Calculated properties

YAu3Ga2 (C2/m) by TM => density of states within about 0.4 eV of the Fermi level 0.352 states/eV per atom